Calculations on Sr2(NO3)(OH)3 (P-62m) with HSE yield an ε_inf of 2.63, a refractive index n of 1.62, an optical anisotropy Δn of 0.079, a sub-gap reflectivity R of 0.056 and an electronic polarisability of 11.3 Å³ per formula unit.
With HSE, we obtain for CuAsF7 (Imma, No. 74) an ε_inf of 1.98, a refractive index n of 1.41, an optical anisotropy Δn of 0.057, a sub-gap reflectivity R of 0.029 and an electronic polarisability of 7.42 Å³ per formula unit.
With r2SCAN and HSE06, we obtain for NpAgKS3 (Cmcm, No. 63) an ε_inf of 5.41, a lattice contribution to the static dielectric constant of 6.56, a refractive index n of 2.33, an optical anisotropy Δn of 0.542, a sub-gap reflectivity R of 0.159 and an electronic polarisability of 21.5 Å³ per formula unit.
With HSE, we obtain for WPdBaO6 (P312, No. 149) an ε_inf of 4.65, a refractive index n of 2.16, an optical anisotropy Δn of 0.521, a sub-gap reflectivity R of 0.134 and an electronic polarisability of 17.9 Å³ per formula unit.
Calculations on In3BiS6 (P21/m, No. 11) with HSE yield an ε_inf of 7.98, a refractive index n of 2.82, an optical anisotropy Δn of 0.370, a sub-gap reflectivity R of 0.228 and an electronic polarisability of 38.5 Å³ per formula unit.
Calculations on HfY2O5 (Pnma, No. 62) with r²SCAN yield an ε_inf of 4.00, a lattice contribution to the static dielectric constant of 17.0, a refractive index n of 2.00, an optical anisotropy Δn of 0.038, a sub-gap reflectivity R of 0.111 and an electronic polarisability of 13.1 Å³ per formula unit.
With HSE, we obtain for CdAu2F8 (P4/mcc) an ε_inf of 2.53, a refractive index n of 1.59, an optical anisotropy Δn of 0.067, a sub-gap reflectivity R of 0.052 and an electronic polarisability of 13.8 Å³ per formula unit.
With r²SCAN, we obtain for Ba3Ga3TaSi2O14 (P321) an ε_inf of 3.31, a lattice contribution to the static dielectric constant of 8.59, a refractive index n of 1.82, an optical anisotropy Δn of 0.044, a sub-gap reflectivity R of 0.084 and an electronic polarisability of 34.1 Å³ per formula unit.
With HSE, we obtain for InFeBa2O5 (Imma, No. 74) an ε_inf of 4.07, a refractive index n of 2.02, an optical anisotropy Δn of 0.029, a sub-gap reflectivity R of 0.114 and an electronic polarisability of 17.3 Å³ per formula unit.
With r²SCAN, we obtain for RbScSe2O6 (P63mc, No. 186) an ε_inf of 3.12, a lattice contribution to the static dielectric constant of 6.58, a refractive index n of 1.77, an optical anisotropy Δn of 0.227, a sub-gap reflectivity R of 0.077 and an electronic polarisability of 16.6 Å³ per formula unit.
With HSE, we obtain for Na2RbBO3 (Pmmn, No. 59) an ε_inf of 2.44, a refractive index n of 1.56, an optical anisotropy Δn of 0.047, a sub-gap reflectivity R of 0.048 and an electronic polarisability of 7.37 Å³ per formula unit.
With HSE, we obtain for MgMnO5P (Cc, No. 9) an ε_inf of 3.43, a refractive index n of 1.85, an optical anisotropy Δn of 0.274, a sub-gap reflectivity R of 0.089 and an electronic polarisability of 9.31 Å³ per formula unit.